Computed values

Within HISS, TaAu4 [C2/m] (on the lattice of VAu4) is found to have a N(E) within ~0.4 eV of EF of 0.575 states/eV per atom. tetragonal Heusler FeRh2Sn was studied in PBEsol+SOC (remark: not the ground state), where its N(E) within ~0.4 eV of EF equals 1.259 states/eV per atom, its maximum spin magnetic moment on a single atom equals 3.057 Bohr magnetons and its max. abs. orbital moment on a single atom equals 0.129 Bohr magnetons. iron nitride (Fe3N2) [I4/mmm] (uniaxial strain ε = +0.75% along [100]) was studied in rev-vdW-DF2 (remark: not the ground state), where its N(E) within ~0.4 eV of EF equals 1.192 states/eV per atom and its maximum spin magnetic moment on a single atom equals 2.458 Bohr magnetons. Within vdW-DF-cx, tantalum niobium nitride (TaNb2N3) [P63mc] is found to have a N(E) within ~0.4 eV of EF of 0.325 states/eV per atom. the Ti-Au compound TiAu3 [Fmmm] was studied in DFT (LDA), where its N(E) within ~0.4 eV of EF equals 0.743 states/eV per atom. Within DFT-HSE06, FeCo3Al2 [P4/mmm] is found to have a N(E) within ~0.4 eV of EF of 0.179 states/eV per atom, a spin polarization near EF of 18.92 % and a maximum spin magnetic moment on a single atom of 3.290 Bohr magnetons. the Sc-Pt-Ni-Zn compound ScPtNiZn [F222] was studied in r2SCAN+rVV10, where its N(E) within ~0.4 eV of EF equals 0.390 states/eV per atom. Within r2SCAN+D3(BJ)-ATM, the Ti-Nb-Au compound TiNb2Au9 [P-3m1] is found to have a N(E) within ~0.4 eV of EF of 0.857 states/eV per atom, a spin polarization near EF of 25.16 % and a maximum spin magnetic moment on a single atom of 1.803 Bohr magnetons.